DFT results

crystal & symmetry & case & method & remark & result \\
\hline
cubic scandia & Ia$\bar{3}$, no. 206 & Si at an interstitial site (Si$_{\mathrm{i}}$), in the growth that favours it most, with chemical potentials relative to the elements of 0 eV for Si & r²SCAN with HSE06 band edges & a lower state may be missing; not checked against measurements & formation energy in the +2 charge state with the Fermi level at the valence band maximum -3.17 eV; formation energy in the +1 charge state with the Fermi level at the valence band maximum 1.78 eV; formation energy in the 0 charge state with the Fermi level at the valence band maximum 5.75 eV; formation energy in the -1 charge state with the Fermi level at the valence band maximum 10.53 eV; formation energy in the -2 charge state with the Fermi level at the valence band maximum 15.37 eV \\
alpha-aluminium fluoride & - & As-on-Al substitution (AsAl), in the growth that favours it most, with chemical potentials relative to the elements of 0 eV for As and -6.41 eV for Al & r²SCAN with HSE06 band edges & an unsure finite-size correction; not checked against measurements & formation energy in the +2 charge state with the Fermi level at the valence band maximum -5.32 eV; formation energy in the -2 charge state with the Fermi level at the valence band maximum 19.72 eV; formation energy in the -3 charge state with the Fermi level at the valence band maximum 29.70 eV; formation energy in the -4 charge state with the Fermi level at the valence band maximum 40.63 eV \\
magnesium oxide & - & Ar at an interstitial site (Ar$_{\mathrm{i}}$), with the pure elements as reservoirs & DFT-HSE06 & a lower state may be missing; the guest may have taken a host atom's site; not checked against measurements & formation energy in the +2 charge state with the Fermi level at the valence band maximum 6.18 eV \\
zinc blende aluminum phosphide & F$\bar{4}$3m, no. 216 & Ta at an interstitial site (Ta$_{\mathrm{i}}$), in the growth that favours it most, with chemical potentials relative to the elements of -0.79 eV for Ta & r²SCAN with HSE06 band edges & a lower state may be missing; the defect may not keep this charge in a larger cell; an unsure finite-size correction; not checked against measurements & formation energy in the +4 charge state with the Fermi level at the valence band maximum 1.73 eV \\
monoclinic ScAl$_{7}$N$_{8}$ & Cm, no. 8 & Cl-on-N substitution (ClN), an ordered alloy, on the 2a site with 4 Al neighbours at a mean 1.94 Å, in the growth that favours it most, with chemical potentials relative to the elements of -2.82 eV for Cl and -3.05 eV for N & r²SCAN with HSE06 band edges & not converged with the cell's size; the host itself is unstable; the chemical potentials are unsure; not checked against measurements & formation energy in the -1 charge state with the Fermi level at the valence band maximum 11.33 eV; formation energy in the -2 charge state with the Fermi level at the valence band maximum 16.88 eV \\
monoclinic boron carbide & Cm, no. 8 & F-on-C substitution (FC), on the 2a site with 4 B neighbours at a mean 1.56 Å, in the growth that favours it most, with chemical potentials relative to the elements of -4 eV for F and -0.55 eV for C & r²SCAN with HSE06 band edges & not checked against measurements & formation energy in the +2 charge state with the Fermi level at the valence band maximum 3.09 eV; formation energy in the +1 charge state with the Fermi level at the valence band maximum 2.94 eV; formation energy in the 0 charge state with the Fermi level at the valence band maximum 4.79 eV; formation energy in the -1 charge state with the Fermi level at the valence band maximum 6.60 eV; E$_{form}$ (E$_{F}$ at midgap) 4.70 eV \\
3R-MoS2 & R3m & interstitial Cu, in the growth that favours it most, with chemical potentials relative to the elements of 0 eV for Cu & r²SCAN+rVV10 with HSE06 band edges & a lower state may be missing; not checked against measurements & formation energy in the +1 charge state with the Fermi level at the valence band maximum 0.20 eV; formation energy in the -1 charge state with the Fermi level at the valence band maximum 3.12 eV; E$_{form}$ (E$_{F}$ at midgap) 0.91 eV \\
2H-WS2 & P63/mmc & Rh on W's site, in the growth that favours it most, with chemical potentials relative to the elements of -1.17 eV for Rh and -2.15 eV for W & r²SCAN+rVV10 with HSE06 band edges & a lower state may be missing; the defect may not keep this charge in a larger cell; not checked against measurements & formation energy in the -3 charge state with the Fermi level at the valence band maximum 7.09 eV \\